With transition-state theory on r2SCAN+rVV10 (no better than guessing on published processes), we obtain for the initial uptake of tetrakis(dimethylamido)hafnium after the inhibitor isopropanol (100 Pa; a full layer wherever it stays) on uncovered W(110) vs. NH$_{2}$/NH-terminated amorphous Si$_{3}$N$_{4}$ (4.3 and 4.3 per nm² respectively) (P$_{prec}$ = 10 Pa) (remark: this method missed its lab check on sticking probabilities; first steps on ideal surfaces, not a film's selectivity; one patch of a glass that a learned potential made; the slab has a lower form; this approach missed its lab check on selectivity; uptake on Si3N4 is rough; uptake on W(110) may be too low) a log10 of the uptake rate on W(110) over that on Si3N4 (150 °C) of -16.8, a log10 of the uptake rate on W(110) over that on Si3N4 (250 °C) of -14.0 and a log10 of the uptake rate on W(110) over that on Si3N4 (350 °C) of -11.8.